Simulation summary

According to r²SCAN, an O atom (bonded to 2 In and 2 Zn; 3.68 Å from the defect) at interstitial H (charge +1; as a hydroxyl; nearest metals Zn at 2.3 Å, Zn at 2.3 Å, Zn at 2.6 Å, Zn at 2.9 Å and In at 3.0 Å) in amorphous indium-zinc oxide (1:1 In:Zn) (remark: not checked against measurements; a learned potential made the glass; without the cell's charged background, about 0.2 eV higher per unit of positive charge; with the core hole its sign may differ) has an initial-state O 1s binding-energy shift (relative to its element's mean in the defect-free film) of 0.13 eV and an initial-state O 1s binding-energy shift (relative to the same atom without the defect) of -0.01 eV.
According to LAK on r²SCAN geometries, an O atom (bonded to 2 In and 1 Zn; 3.50 Å from the defect) at an O vacancy (charge +2; the missing O was bonded to 2 In, 1 Ga and 1 Zn; nearest metals Zn at 2.3 Å, In at 2.5 Å, In at 2.7 Å, Ga at 2.9 Å and In at 3.1 Å) in amorphous In-Ga-Zn oxide (In:Ga:Zn = 3:1:1) (remark: such values missed their lab check; a learned potential made the glass; the sign means little, as η is near 1) has a quadrupole coupling C_Q of ¹⁷O of -3.14 MHz.
At the harmonic transition-state theory on RPBE//rev-vdW-DF2 level, the surface reaction MoO2Br2_ads → MoO2Br_ads + Br_ads on Mo(110) with 10.7 × 10¹⁴ cm⁻² of preadsorbed CO (1.12 nm² cell) (remark: it may split as it lands; the saddle has no imaginary mode on a rigid slab; may be too fast, as any rise to the separated fragments isn't counted; the reactant is unbound in this method, so this means little) shows a log10 of the forward rate constant in s⁻¹ (200 °C) of 4.2, a log10 of the forward rate constant in s⁻¹ (300 °C) of 5.5 and a log10 of the forward rate constant in s⁻¹ (400 °C) of 6.4.
At the B3LYP-D4/C-PCM level, the wet-etch intermediate for aqueous H3PO4-aided hydrolytic cleavage of the Si-Ge bond in SiH2(OH)-GeH3, a cluster model of SiGe (3 further explicit waters, etchant at 1 mol/L, direct path with no adduct; at this point: with the bond broken and a new group on the center) shows a Si-Ge distance (bond to the leaving group) of 4.579 Å.
At the ωB97M-V/SMD//B3LYP-D4 level, the aqueous cleavage of the Zr-O bond of Zr(OH)3-OZr(OH)3 (a cluster model of ZrO2) by HF (4 further explicit waters, etchant at 1 mol/L, a path on which the metal first binds the new group) (remark: this method missed its lab check; includes the metal's uptake of water; the metal may hold too few waters; forms with a further bridge, which can be much lower, were left out) shows a Gibbs energy of the third intermediate relative to the separated reactants (with the bond whole and a new group other than water on the metal, 25 °C) of -89.2 kJ/mol, a Gibbs energy of the fourth transition state relative to the separated reactants (Zr-O breaks, 25 °C) of -87.1 kJ/mol and a Gibbs energy of the product complex relative to the separated reactants (25 °C) of -115.7 kJ/mol.
At the HSE06//r²SCAN+rVV10 level, initially clean GaN(10-10) with 2.0 adsorbed HBr molecules per nm² (0.99 nm² cell) shows a highest occupied level of the slab's upper half (relative to vacuum) of -7.17 eV and a lowest unoccupied level of the slab's upper half (relative to vacuum) of -4.18 eV.
According to rev-vdW-DF2, an ordered monolayer of the sulfonic acid C6H6O3S (R-SO3H → RSO3* + ½ H2, R = phenyl) on clean Rh(111) single-crystal surface (4.02 molecules per nm², 2 per cell) (remark: not checked against measurements) has a reaction energy per molecule (from the uncoated surface and the gas, negative if favourable) of -1.48 eV, a reaction energy per area (from the uncoated surface and the gas, negative if favourable) of -6.0 eV/nm² and a work function of the uncoated surface of 5.45 eV.
According to r²SCAN, a free-standing 0.66 nm thick (100) film of CoSi in P213 (12 atomic layers, both faces Co/Si-terminated and cut 0.87 Å above the next Co/Si layer, with 5.2 Cl atoms/nm² adsorbed in an ordered layer on the top face) (remark: magnetic here, unlike the bulk, perhaps spuriously) has a relaxed interlayer spacing (layers 1 and 2 from the top) of 0.030 Å, a relaxed interlayer spacing (layers 2 and 3 from the top) of 0.742 Å and a relaxed interlayer spacing (layers 3 and 4 from the top) of 0.172 Å.
At the LAK on r²SCAN geometries level, a Ga atom (bonded to 5 O at 1.91 to 1.95 Å) in a-In–Ga–Zn–O with cation ratio In:Ga:Zn = 2:3:1 (defect-free, quenched sample 5) (remark: such values missed their lab check; a learned potential made the glass) shows a quadrupole coupling C_Q of ⁷¹Ga of 11.2 MHz.
According to binary-encounter-Bethe (BEB) theory on G0W0 levels//ωB97X-D3(BJ), gaseous BH3(PH3) (name: trihydrido(phosphine)boron) (remark: this method missed its lab check) has a peak total electron-impact ionization cross section of 8.36 Å².
At the RPBE on rescaled r²SCAN geometries level, the Mo-N pair (Mo on Al's site and interstitial N) in Al in Fm-3m (108-site supercell) (remark: not checked against measurements; the interaction reaches far, so further shells and periodic images may matter; may not be converged with the k-mesh; only an order of magnitude, with no vibrational entropy) shows a log10 of the equilibrium pairing constant (the pairs' concentration over the product of the lone atoms', all per host atom, in dilute solution at 100 °C) of 2.4 and a log10 of the equilibrium pairing constant (the pairs' concentration over the product of the lone atoms', all per host atom, in dilute solution at 400 °C) of 1.8.
According to r²SCAN with semicore states, a Ga atom (bonded to 5 O at 1.86 to 2.00 Å) in InGaZnO4 (amorphous, quench rate = 3 K/ps) (defect-free, quenched sample 6) (remark: such values missed their lab check; a learned potential made the glass) has a quadrupole coupling C_Q of ⁷¹Ga of -7.5 MHz.